Simulation summary

Within PBEsol, VSn (space group I4/mmm) is found to have a DOS within ~0.2 eV of E_F of 0.742 states/eV per atom and an average Fermi velocity of 3.092 10⁵ m/s.
Within optB88-vdW, the (010) surface of ScRh6Ga5 (space group Cmmm) (19.2 Å film) is found to have a DOS within ~0.2 eV of E_F of 0.341 states/eV per atom.
Within HSE06+D3(BJ), NbWMoSe6 (space group Cm) is found to have a DOS within ~0.2 eV of E_F of 0.321 states/eV per atom.
The (11-20) surface of Y2BiTe (space group R-3m) (6.6 Å film) was studied in r2SCAN+D3(BJ)-ATM+SOC, where its DOS within ~0.2 eV of E_F equals 0.410 states/eV per atom.
Within HSE06, RhCu5 (10-10) (space group R32) (6.4 Å film) is found to have a DOS within ~0.2 eV of E_F of 0.368 states/eV per atom.
HfNi3Ge2 (10-10) (space group P63/mmc) (7.0 Å film) was studied in r2SCAN+rVV10, where its DOS within ~0.2 eV of E_F equals 0.615 states/eV per atom.
Y3NiZn2Al3 (10-10) (space group P-62m) (12.0 Å film) was studied in HSE06 (remark: doubtful: the k-mesh, or the interpolation on it, may be too coarse), where its DOS within ~0.2 eV of E_F equals 0.500 states/eV per atom.
CaRhSn2 (001) (space group Cmcm) (14.9 Å film) was studied in SCAN+rVV10 (remark: doubtful), where its DOS within ~0.2 eV of E_F equals 0.413 states/eV per atom.
V2W7 (10-10) (space group P-3m1) (3.8 Å film) was studied in PBEsol (remark: doubtful), where its DOS within ~0.2 eV of E_F equals 1.028 states/eV per atom.
Within optPBE-vdW, Zr3Zn2O (001) (space group P4132) (3.6 Å film) is found to have a DOS within ~0.2 eV of E_F of 1.024 states/eV per atom.
A film, in (100) orientation, of BaMnCoP2 (about 8 Å thick, with Ti for the outermost Mn) was studied in PBEsol, where its DOS within ~0.2 eV of E_F equals 0.748 states/eV per atom, its spin polarisation in the vicinity of the Fermi level equals 2.81 % and its highest spin magnetic moment among all atomic sites equals 1.647 Bohr magnetons.
Within r2SCAN, the (100) surface of Np (space group P4/nmm) (4.6 Å film) is found to have a DOS within ~0.2 eV of E_F of 3.099 states/eV per atom.
A 2D slab of HfNbSn2S8 (space group Pm) (2 layers) was studied in HSE06+D3(BJ), where its DOS within ~0.2 eV of E_F equals 0.309 states/eV per atom.
Within LDA, a 2D slab of TiMo2S6 (space group Cm) (2 layers) is found to have a DOS within ~0.2 eV of E_F of 0.313 states/eV per atom.
Within r2SCAN, a film, in (010) orientation, of ScHf5C6 (about 10 Å thick ({110} on the underlying cubic axes), with Ti for the outermost Hf) is found to have a DOS within ~0.2 eV of E_F of 0.417 states/eV per atom.
TiAuAl (space group P63/mmc) was studied in LDA, where its DOS within ~0.2 eV of E_F equals 0.944 states/eV per atom.